Calculated properties

At the HSE06 level, the CsPbTlCl6(11-20) surface in P312 (t_film = 14.4 Å) shows an E_surf of 0.08 J/m². At the HSE06 level, Pd7Au in Fm-3m shows an electronic density of states near the Fermi level (within about 0.4 eV) of 1.132 states/eV per atom. At the SCAN level, an atomically thin sheet of PtS2 in R-3m (1 monolayer) shows an electron affinity of 4.45 eV. According to r2SCAN+rVV10, neutral antisite selenium on the sulfur sublattice (SeS) (site 3 of 3) in TaMoS3Se in P-3m1 (36-atom supercell) has an electronic density of states near the Fermi level (within about 0.4 eV) of 0.317 states/eV per atom.